optPBE-vdW predicts that ordered Ta0.5Nb0.5As0.5P0.5 (space group Imm2, orthorhombic) has an average DOS within approximately ±0.4 eV of the Fermi level of 0.238 states/eV per atom.

optB88-vdW predicts that Ba3Ti2S7 (space group I4/mmm, tetragonal) (2 GPa) has an average DOS within approximately ±0.4 eV of the Fermi level of 0.236 states/eV per atom.

HSEsol predicts that ordered Ti2BiSb2.5As0.5 (space group Amm2, orthorhombic) has an average DOS within approximately ±0.4 eV of the Fermi level of 0.262 states/eV per atom.

vdW-DF-cx predicts that Pd2AlSn3 (space group Pn-3m, cubic) (remark: doubtful) has an average DOS within approximately ±0.4 eV of the Fermi level of 0.391 states/eV per atom.

r2SCAN+D4 predicts that ordered Mg1.5Zn0.5Si (space group Pn-3m, cubic) has an average DOS within approximately ±0.4 eV of the Fermi level of 0.133 states/eV per atom and a ΔH_mix relative to Mg2Si (Fm-3m) and Zn2Si (Fm-3m) of 22.39 meV per atom.

r²SCAN predicts that Hf4Sn2Bi5Sb (space group Fmm2, orthorhombic) has an average DOS within approximately ±0.4 eV of the Fermi level of 0.387 states/eV per atom, a maximum zone-centre phonon frequency ω_max of the modelled cell of 182.7 cm^-1 and a ΔH_mix relative to Hf2SnSb3 (P-4m2) and Hf2SnBi3 (P-4m2) of 11.84 meV per atom.

HSE06 predicts that ZrPb2 (space group P21/m, monoclinic) has an average DOS within approximately ±0.4 eV of the Fermi level of 0.323 states/eV per atom.

WC predicts that MgRh2In (space group R-3m) has an average DOS within approximately ±0.4 eV of the Fermi level of 0.389 states/eV per atom.